First-principles data

| crystal | system | functional | remark | lowest-energy charge state throughout the 4H-SiC gap [e] |
|---|---|---|---|---|
| O vacancy near the polar 4H-SiC/SiO2 interfaces (model 3) | 3.1 Å into the amorphous SiO2 from interface 2, the C face, (000-1), of 4H-SiC against SiO2, at a site bonded to 2 Si | HSE06 | one site in one model; shallow levels aren't counted | 0.00 |